DFT results

r2SCAN meta-GGA predicts that Cu2LiGe [Fm-3m] has a formation energy of -0.2 eV/atom.
r2SCAN meta-GGA predicts that FeCuS2 [Pmc2_1] has a formation energy of -0.5 eV/atom. In the lab, FeCuS2 (I-42d) shows a formation enthalpy of -45.5 kcal/mol (298 K).
r²SCAN+rVV10 gives antifluorite K2O a formation energy of -1.2 eV/atom. In the lab, it shows a formation enthalpy of -363 kJ/mol, or -1.25 eV/atom (cubic).
r2SCAN meta-GGA predicts that MgEuAs2 [P6_3/mmc] has a formation energy of -0.9 eV/atom.
DFT (PBE) gives Ni4Nb3Sb4 [P-43m] a formation energy of -0.2 eV/atom.
DFT (PBE) predicts that PtIrMn2 [Fm-3m] has a formation energy of -0.2 eV/atom.
HSE06 hybrid DFT predicts that KAsF6 [P-31c] has a formation energy of -2.5 eV/atom.
r2SCAN meta-GGA gives LaNi2Al3 [P6/mmm] a formation energy of -0.6 eV/atom.
r²SCAN+U predicts that Mn2CoF6 [Pnnm] has a formation energy of -2.8 eV/atom.
r²SCAN+rVV10 predicts that ZrCl [P-43m] has a formation energy of -0.8 eV/atom. In the lab, ZrCl (R-3m) shows a formation enthalpy of -63 kcal/mol (single crystal, 298.15 K).
DFT (PBE) predicts that Y6Cu3Si7Br2 [P3m1] has a formation energy of -0.9 eV/atom.
r2SCAN meta-GGA gives trirutile-type MoLi2F6 a formation energy of -2.9 eV/atom.